Simulation summary

strontium palladium arsenide (SrPd2As2) in I4/mmm, Sn_{As}, 1 in 10 / rSCAN (remark: doubtful: it includes the strain energy of another functional's geometry) / substitution energy 0.28 eV
TiNbS4 in Cmmm, (010) surface, 8.4 Å film / DFT (PBEsol) / WF 5.24 eV